DFT results

We ran PBEsol on a film, in (001) orientation, of iron (approx. thickness 13 Å, Ta instead of the outermost Fe) and found that its density of states N(E) averaged over approximately EF ± 0.2 eV is 1.058 states/eV per atom, its spin polarization near EF is 18.31 % and its largest atomic spin magnetic moment is 2.338 μ_B.
We ran r2SCAN+rVV10 on a sheet of HgSO4 (Pmn21) (2 layers) and found that its computed direct band gap is 2.686 eV.